First-principles data

HSE06-D3(BJ)//r2SCAN+rVV10 predicts that the reaction Y(TMEDA)* + 3 F* → Y vacancy + YF3(TMEDA)(g) (TMEDA = tetramethylethylenediamine) at a top Y atom (originally bonded to 8 F) on YF3 surface with (010) orientation (1.66 nm² surface cell) (remark: not checked against measurements) has an energy required for desorption of the etch product of 5.05 eV.
PBE0-D3(BJ)//ωB97X-D3(BJ) predicts that the gas-phase reaction WF6 + Si(NH2)(OSiH3)3 → W(NHSi(OSiH3)3)F5 + HF (second reactant: a molecular model of an amino group on oxide; surface modeled: silicon oxynitride) (remark: not checked against measurements) has a ΔH_r(T = 298 K) of 35.0 kJ mol⁻¹.
r2SCAN predicts that B2 IrAl (space group Pm-3m) (remark: not checked against measurements) has a ballistic conductance per unit area across the (001) plane of 0.324 ×10¹⁵ S/m², a ballistic conductance per unit area across the (110) plane of 0.308 ×10¹⁵ S/m², a ballistic conductance per unit area across the (111) plane of 0.310 ×10¹⁵ S/m² and a mean ballistic G/A, averaged over all planes of 0.312 ×10¹⁵ S/m².
HSE06 (partly with r2SCAN force constants) + T-matrix and Boltzmann transport gives boron substituting for phosphorus (B_P) in zinc-blende AlP (charge -2, defect conc. 1E20 cm-3, w/o free-carrier scattering) (remark: the same calculation in r2SCAN missed its lab check on dopants that give free carriers; the defect's scattering is probably a little low) a reduction in lattice thermal conductivity at 300 K of 23 % and a defect contribution to the thermal resistivity at 300 K of 2.8 m K/kW.
r2SCAN+rVV10 predicts that layered hexagonal (held flat) AlN with Sc on 41.7% of the cation sites (clamped to the wurtzite phase's (0001) plane at +1% biaxial strain, one quasi-random Al28Sc20N48 cell) (remark: not checked against measurements) has a total energy difference with respect to the wurtzite-phase film of 113.5 meV per formula unit.
rev-vdW-DF2 gives OH over W(110) half covered by a (2×1) O adlayer in threefold hollows (molecular adsorption, coverage 0.88 nm⁻²) (remark: not checked against measurements) an adsorption energy, defined as E(adsorbate/surface) − E(surface) − E(free adsorbate) of -4.27 eV.
ωB97M-V//ωB97X-D3(BJ) predicts that the gas-phase dissociative ionization e⁻ + dmamp → (CH3)2NCH2C(CH3)2 + O⁺ + 2 e⁻ (parent molecule: 1-dimethylamino-2-methyl-2-propoxyl radical) (remark: not checked against measurements; unsure, as CCSD(T) disagrees) has a thermochemical onset at 0 K of 17.75 eV.
ωB97M-V/C-PCM//B3LYP-D4 predicts that water-induced Si–O bond scission in aqueous Si(OSiH3)F2-OSiH3 (a molecular model of SiO2) (associative reaction in pure water with 3 more waters included explicitly) (remark: this method missed its lab check) has a Gibbs energy of activation at 25 °C taken as the largest increase from the reactants or any preceding minimum of 48.6 kJ mol⁻¹ and a decadic logarithm of the Eyring–Polanyi rate per bond in s⁻¹ at 25 °C in neat water of 4.3.